DFT results

V_Si near the SiO2/4H-SiC(1-100) interface (0.2 Å into the 4H-SiC from interface 2, at a site bonded to 3 C + 1 O) was studied in r2SCAN (remark: one site in one model; the defect moves or rebonds away from this site; the same calculation in HSE06 missed its lab check), where its Et − Ev (+2/+1), 4H-SiC equals 0.67 eV, its Et − Ev (+1/0), 4H-SiC equals 1.31 eV and its Et − Ev (0/-2), 4H-SiC equals 1.65 eV.